{"compound": "monoclinic Ti2Sn8O5", "space_group": "P2_1", "method": "DFT (r2SCAN)", "magnetic moment [μB per atom]": 0.00}
{"compound": "TaBO4", "space_group": "I41/amd", "method": "DFT (r2SCAN)", "slope of wavenumber versus pressure for the highest mode at the Brillouin zone centre [cm⁻¹ per GPa]": 4.46, "mode Grüneisen parameter γ_i for the highest zone-centre optical mode": 1.31, "pressure-induced shift rate of the highest-frequency Raman peak [cm⁻¹ per GPa]": 4.46, "lowest Grüneisen coefficient of Brillouin-zone-centre vibrations with frequencies exceeding 50 cm⁻¹": -4.50, "bulk modulus under hydrostatic pressure [GPa]": 295, "frequency of the highest optical mode at q = 0 neglecting LO–TO splitting [cm-1]": 1004}
{"compound": "cubic RbAgSiTe3", "space_group": "P2_13", "method": "r2SCAN+rVV10", "theoretical E_g [eV]": 1.60}
{"compound": "orthorhombic WSiO5", "space_group": "Pnma", "method": "DFT (r2SCAN)", "optical dielectric constant": 4.13, "lowest optical phonon frequency at Γ [cm-1]": -35, "ω_max(Γ) with LO–TO splitting [cm-1]": 1182}
{"compound": "monoclinic PbAl2O4 (lead aluminate)", "space_group": "P2_1", "method": "DFT (r2SCAN)", "shear modulus μ [GPa]": 40, "Young modulus [GPa]": 103}
{"compound": "orthorhombic Be2VN3", "space_group": "Cmc2_1", "method": "at 0 K, r2SCAN", "max. clamped EO coefficient r_ij [pm/V]": 4.87, "max. n³r^S/ε (ε parallel to the field) [pm/V]": 5.62, "clamped n³r along the optimal direction [pm/V]": 103.7}
{"compound": "hexagonal InAl11O17", "space_group": "P6_3/mmc", "method": "DFT (r2SCAN)", "volume [Å3/atom]": 10.7}
{"compound": "tetragonal DyPaNi2B8", "space_group": "I4/mmm", "method": "DFT (r2SCAN)", "ρ [g/cm^3]": 8.29, "E_compound − E_competing phases [meV/atom]": 2, "DOS at E_F [per eV per atom]": 0.32}